Computed values

Crystal & Space group & Case & Method & Remark & Result \\
\hline
MgO (magnesia) & - & B replacing Mg neighboring F replacing O, in its lowest form at each charge & r2SCAN & not checked against measurements & relaxation volume in charge state 0 9.9 Å3; minimum dE_f/dε over defect orientations for biaxial tensile strain in the (001) plane, charge state 0 -195 meV/%; biaxial strain coefficient of the defect formation energy ((001) plane, tensile positive), highest value over all orientations, charge state 0 -40 meV/%; lowest slope of formation energy vs. tensile strain among defect orientations, uniaxial stress along [110], charge 0 -130 meV/%; rate of change of the formation energy with uniaxial-stress tensile strain along [110], q = 0, highest value over orientations 72 meV/% \\
Mo3Al & Pm-3n, no. 223 & off-center N on the Mo site & r2SCAN & another form has nearly the same energy & defect relaxation volume (216-site supercell) -2.4 Å3; distance from the point-defect atom to the closest molybdenum atom 1.97 angstrom; distance of the N defect atom from the centre of its site 1.23 angstrom \\
Si (elemental silicon) & - & substitutional Ga neighboring substitutional Zn, in its lowest form at each charge & HSE06 & - & relaxation volume at charge -1, Fermi level at the top of the valence band 8.3 Å3; relaxation volume for q = -1, EF at the CBM 11.2 Å3; slope of defect formation energy vs. (001) biaxial tensile strain, charge state -1, Fermi level at VBM -64 meV/%; strain derivative of the defect formation energy for uniaxial stress along [110] (tensile strain positive), charge state -1, EF at the VBM, minimum over defect orientations -74 meV/%; formation energy change per unit tensile strain under [110] uniaxial stress, highest value over orientations, q = -1, EF at the valence band maximum 14 meV/% \\
Zr4Al3 & P6/mmm, no. 191 & Al self-interstitial, Al-Al dumbbell on Al's site, oriented about ⟨112⟩ & r2SCAN & - & defect relaxation volume (112-site supercell) 23.4 Å3 \\
ferroelectric orthorhombic hafnium dioxide & - & F replacing O neighboring Si replacing Hf, in its lowest form at each charge & DD-r2SCAN & not checked against measurements & relaxation volume at charge -1, Fermi level at the top of the valence band 9.4 Å3; relaxation volume for q = -1, EF at the CBM 7.6 Å3; slope of defect formation energy vs. (001) biaxial tensile strain, charge state -1, Fermi level at VBM -168 meV/%; dE_f/dε (uniaxial stress ∥ [100], tensile ε > 0, q = -1, EF = E_VBM) -34 meV/% \\
AlAs (aluminium arsenide) & - & Cu interstitial, in the lowest form on its migration path & r2SCAN & not checked against measurements & relaxation volume at charge +1, Fermi level at the top of the valence band 5.7 Å3; relaxation volume for q = +1, EF at the CBM 2.6 Å3 \\
wurtzite ZnO & P63mc & interstitial C, in the lowest form on its migration path & r2SCAN & a rival form or path lies close; not checked against measurements & relaxation volume at charge +2, Fermi level at the top of the valence band 22.9 Å3; relaxation volume for q = +2, EF at the CBM 26.2 Å3 \\
Ge (germanium) & Fd-3m, no. 227 & hafnium at a substitutional germanium site at the extrinsic stacking fault on the (111) plane, charge 0 & r2SCAN (VASP) & - & relaxation volume Ω_rel in the bulk-like region distant from the fault 14.2 Å3 \\
Ni2Si (dinickel silicide) & Pnma, no. 62 & C_i migration, at the highest saddle for diffusion in three dimensions, C next to 3 Ni and 1 Si & r2SCAN & rough, from a coarse k-mesh & relaxation volume ΔV_rel 10.7 Å3 \\
Ir (iridium) & - & substitutional Mg & RPBE & the same calculation in PBEsol missed its lab check & relaxation volume ΔV_rel 1.0 Å3; slope of the defect formation energy versus biaxial strain in the (111) plane (tensile positive) -30 meV/%; slope of defect formation energy vs. axial tensile strain, uniaxial stress in the [100] direction -9 meV/% \\
c-boron nitride & - & O replacing N neighboring a N vacancy, in its lowest form at each charge & HSE06 & the pair may not be bound; not checked against measurements & relaxation volume at charge +2, Fermi level at the top of the valence band 0.0 Å3; relaxation volume for q = +2, EF at the CBM 1.0 Å3; biaxial strain coefficient of the defect formation energy ((001) plane, tensile positive), lowest value over all orientations, charge state +2, Fermi energy at the valence-band edge -7 meV/%; maximum dE_f/dε over defect orientations for biaxial tensile strain in the (001) plane, q = +2, EF at the VBM 6 meV/%; strain derivative of the defect formation energy for uniaxial stress along [110] (tensile strain positive), charge state +2, EF at the VBM, minimum over defect orientations -12 meV/%; formation energy change per unit tensile strain under [110] uniaxial stress, highest value over orientations, q = +2, EF at the valence band maximum 11 meV/% \\
MoC (molybdenum monocarbide) & P-6m2, no. 187 & V_Mo–H complex, H next to 1 C & r2SCAN & rough, from a coarse k-mesh & relaxation volume ΔV_rel -1.0 Å3 \\
AlN (aluminium nitride) & - & B replacing Al neighboring a N vacancy, in its lowest form at each charge & DD-r2SCAN & not checked against measurements & relaxation volume at charge -1, Fermi level at the top of the valence band -2.8 Å3; relaxation volume for q = -1, EF at the CBM -9.8 Å3; slope of defect formation energy vs. (001) biaxial tensile strain, charge state -1, Fermi level at VBM -98 meV/%; strain derivative of the defect formation energy for uniaxial stress along [100] (tensile strain positive), charge state -1, EF at the VBM, minimum over defect orientations -59 meV/%; formation energy change per unit tensile strain under [100] uniaxial stress, highest value over orientations, q = -1, EF at the valence band maximum -19 meV/% \\
alpha-quartz silicon dioxide & - & P replacing Si, in its lowest form at each charge & HSE06 & not checked against measurements & relaxation volume at charge +1, Fermi level at the top of the valence band -13.5 Å3; relaxation volume for q = +1, EF at the CBM 3.3 Å3; slope of defect formation energy vs. (001) biaxial tensile strain, charge state +1, Fermi level at VBM 54 meV/%; strain derivative of the defect formation energy for uniaxial stress along [100] (tensile strain positive), charge state +1, EF at the VBM, minimum over defect orientations 14 meV/%; formation energy change per unit tensile strain under [100] uniaxial stress, highest value over orientations, q = +1, EF at the valence band maximum 32 meV/% \\
c-indium sesquioxide & - & vanadium replacing In, in its lowest form at each charge & DD-r2SCAN & not checked against measurements & relaxation volume at charge +2, Fermi level at the top of the valence band -6.0 Å3; relaxation volume for q = +2, EF at the CBM 5.4 Å3; biaxial strain coefficient of the defect formation energy ((001) plane, tensile positive), lowest value over all orientations, charge state +2, Fermi energy at the valence-band edge 42 meV/%; maximum dE_f/dε over defect orientations for biaxial tensile strain in the (001) plane, q = +2, EF at the VBM 86 meV/%; strain derivative of the defect formation energy for uniaxial stress along [110] (tensile strain positive), charge state +2, EF at the VBM, minimum over defect orientations -10 meV/%; formation energy change per unit tensile strain under [110] uniaxial stress, highest value over orientations, q = +2, EF at the valence band maximum 39 meV/% \\
InGaZnO4 (indium gallium zinc oxide) & P2/m, no. 10 & N replacing O neighboring N replacing O, with its cations ordered, in its lowest form at each charge & HSE06 & the pair may not be bound; not checked against measurements & relaxation volume at charge -2, Fermi level at the top of the valence band 2.4 Å3; relaxation volume for q = -2, EF at the CBM -5.0 Å3; slope of defect formation energy vs. (001) biaxial tensile strain, charge state -2, Fermi level at VBM -151 meV/%; dE_f/dε (uniaxial stress ∥ [100], tensile ε > 0, q = -2, EF = E_VBM) -45 meV/% \\
wurtzite BeO & P63mc & B on Be's site, in its lowest form at each charge & r2SCAN & not checked against measurements & relaxation volume at charge +1, Fermi level at the top of the valence band -2.3 Å3; relaxation volume for q = +1, EF at the CBM 5.6 Å3; slope of defect formation energy vs. (001) biaxial tensile strain, charge state +1, Fermi level at VBM 111 meV/%; dE_f/dε (uniaxial stress ∥ [100], tensile ε > 0, q = +1, EF = E_VBM) 42 meV/% \\
hexagonal La2O3 & P-3m1 & F on O's site next to a vacancy of La, in its lowest form at each charge & DD-r2SCAN & not checked against measurements & relaxation volume at charge -2, Fermi level at the top of the valence band 7.1 Å3; relaxation volume for q = -2, EF at the CBM 6.1 Å3; slope of defect formation energy vs. (001) biaxial tensile strain, charge state -2, Fermi level at VBM -99 meV/%; strain derivative of the defect formation energy for uniaxial stress along [100] (tensile strain positive), charge state -2, EF at the VBM, minimum over defect orientations -23 meV/%; formation energy change per unit tensile strain under [100] uniaxial stress, highest value over orientations, q = -2, EF at the valence band maximum -10 meV/% \\
NiSi2 (nickel disilicide) & Fm-3m, no. 225 & Si vacancy & r2SCAN & - & defect relaxation volume (96-site supercell) -9.1 Å3 \\
4H-carborundum & - & Cl replacing C neighboring an O interstitial, in its lowest form at each charge & DD-r2SCAN & not checked against measurements & relaxation volume in charge state 0 18.8 Å3; dE_f/dε for biaxial strain in the (001) plane, tension positive, q = 0 -501 meV/%; lowest slope of formation energy vs. tensile strain among defect orientations, uniaxial stress along [100], charge 0 -231 meV/%; rate of change of the formation energy with uniaxial-stress tensile strain along [100], q = 0, highest value over orientations -137 meV/% \\
Ru (ruthenium metal) & Fm-3m, no. 225 & Ru-site Pd at the (111) ISF & r2SCAN (VASP) & - & relaxation volume Ω_rel in the bulk-like region distant from the fault 1.2 Å3 \\
monoclinic gallia & - & N replacing O neighboring an O vacancy, in its lowest form at each charge & DD-r2SCAN & not checked against measurements & relaxation volume at charge +1, Fermi level at the top of the valence band 7.0 Å3; relaxation volume for q = +1, EF at the CBM 14.2 Å3; slope of defect formation energy vs. (001) biaxial tensile strain, charge state +1, Fermi level at VBM -66 meV/%; dE_f/dε (uniaxial stress ∥ [100], tensile ε > 0, q = +1, EF = E_VBM) -4 meV/% \\
wurtzite GaN & P63mc & interstitial F, in its lowest form at each charge & HSE06 & not checked against measurements & relaxation volume at charge +1, Fermi level at the top of the valence band 11.6 Å3; relaxation volume for q = +1, EF at the CBM 17.7 Å3; slope of defect formation energy vs. (001) biaxial tensile strain, charge state +1, Fermi level at VBM -95 meV/%; strain derivative of the defect formation energy for uniaxial stress along [100] (tensile strain positive), charge state +1, EF at the VBM, minimum over defect orientations -44 meV/%; formation energy change per unit tensile strain under [100] uniaxial stress, highest value over orientations, q = +1, EF at the valence band maximum -27 meV/% \\
MnP-type nickel monosilicide & - & Ga replacing Si & PBEsol & not checked against measurements & relaxation volume ΔV_rel 2.3 Å3; slope of the defect formation energy versus biaxial strain in the (001) plane (tensile positive) -12 meV/%; slope of defect formation energy vs. axial tensile strain, uniaxial stress in the [100] direction -13 meV/% \\